Computed values

Within r²SCAN + a Boltzmann size-effect model, CaZn2Al2 [I4/mmm, No. 139] ((101) top surface, current along [010], single crystal with fully diffuse surfaces) (remark: not checked against measurements; its bulk resistivity comes from a calculation that missed its lab check) is found to have a resistivity at 295 K for a film thickness of 5 nm of 20.1 uOhm cm, a resistivity at 295 K for a film thickness of 10 nm of 14.2 uOhm cm and a resistivity at 295 K for a film thickness of 20 nm of 11.0 uOhm cm.
Within harmonic transition-state theory on optB88-vdW//rev-vdW-DF2, the formation of Mo(NH2)I3* and I* from Mo(NH2)I4* on the Mo/N-terminated β-Mo2N(001) slab (remark: the same calculation in rev-vdW-DF2 missed its lab check on barriers; no saddle, as the path falls straight to the products) is found to have a log₁₀ of the forward rate constant kf (s⁻¹) at 200 °C of 13.0, a log₁₀ of the forward rate constant kf (s⁻¹) at 300 °C of 13.1 and a log₁₀ of the forward rate constant kf (s⁻¹) at 400 °C of 13.0.
Within LAK on r²SCAN geometries, SnO2 (space group P42/mnm) with 3.12% of the Sn atoms replaced by Ta (8.6×10²⁰ cm⁻³) (periodic array of neutral dopants, at the undoped r2SCAN lattice, no spin-orbit coupling) (remark: not checked against measurements) is found to have an electron Fermi energy (EF − Ec) from the unperturbed host band structure at the same carrier concentration of 1.074 eV and a density of states at the Fermi energy for a rigid-band model of the pristine host with equal electron density of 1.5e+21 per eV per cm³.
the reaction BH(NH3)(g) → BH(g) + NH3(g) was studied in B2GP-PLYP-D3(BJ)//ωB97X-D3(BJ) (remark: not checked against measurements; a ground state's spin is unsure), where its ΔE_diss(0 K) equals 0.66 eV.
Randomly placed Pd atoms on Si sites in Pd2Si [P-62m] (5.8 per 100 lattice sites, or 17% of the Si sites) was studied in DFT-PBEsol (remark: many defects may have changed form on relaxing), where its theoretical density equals 9.91 g/cm^3 and its ΔV/V0 vs. the defect-free crystal with equal site count (uncertainty ≥ 0.5 percentage points) equals 2.4 %.
Within RPBE on r²SCAN geometries, the coherent twin boundary on (111) in Ag [Fm-3m] (remark: not checked against measurements) is found to have a fault energy per unit area of 6.3 mJ/m².
Within DFT-HSE06, Ge dangling bond with two Ge and one O back bonds near the Ge(001)/GeO2 interface (0.8 Å into the Ge from interface 1) (remark: one site in one model; one charge is only metastable; this method failed its lab check on Si and SiC) is found to have a +1/0 CTL with respect to the VBM of Ge of -0.04 eV, a thermodynamic transition level (+1/0), energy below the conduction band minimum of Ge of 0.71 eV, an ε(+1/0) − E_VBM, a-GeO2 of 3.51 eV and a separation between the amorphous GeO2 conduction-band edge and the +1/0 trap level, EC − Et of 1.68 eV.
monoclinic (P21/c) HfO2 with In on 6.25% of the cation sites and Ta on 6.25% of the cation sites (stress-free, one quasi-random Hf28In2Ta2O64 cell) was studied in DFT (LDA) (remark: not checked against measurements), where its shortest axis of the pseudocubic unit cell equals 5.046 Å, its intermediate pseudocubic lattice parameter equals 5.140 Å and its longest pseudocubic lattice parameter equals 5.213 Å.
Within DFT (LDA), a bilayer of GaSe-type In2SSe (Se-In-In-S from the bottom) on InSe midway between AbbA BccB and AbbA CaaC stacking (sites lettered from the bottom, anions in capitals, strained to a common lattice) (remark: not checked against measurements) is found to have a total energy relative to the AbbA BccB-stacked bilayer of 19.50 meV per unit cell, a distance from the top atomic plane of the lower layer to the bottom atomic plane of the upper layer of 3.041 Å and a change in electrostatic potential from the bottom vacuum to the top vacuum of -202.9 mV.
Within DFT-r2SCAN, the Pd_i defect in c-In2O3 is found to have a nearest-neighbor Pd-O distance (charge state +4) of 2.05 Å, a nearest-neighbor Pd-O distance (charge state +3) of 2.06 Å, a nearest-neighbor Pd-O distance (charge state +2) of 2.22 Å, a nearest-neighbor Pd-O distance (charge state +1) of 2.22 Å and a nearest-neighbor Pd-O distance (charge state 0) of 2.04 Å.
Within HSE06 ΔSCF on r²SCAN+rVV10 geometries, a C atom (bonded to 2 H, N and C) of intact adsorbed HNEtMe on bare Si(100), with buckled dimers (p(2×2)) (coverage 0.85 per nm²) is found to have a C 1s BE (vs. E_vac of the adsorbate-free surface, one-point calibration to experiment) of 291.51 eV.
Br⁻ production by DEA to gas-phase IrO2Br with IrO2 as the neutral fragment was studied in ωB97M-V//ωB97X-D3(BJ) (remark: not checked against measurements), where its Eth (thermochemical, 0 K) equals -0.44 eV.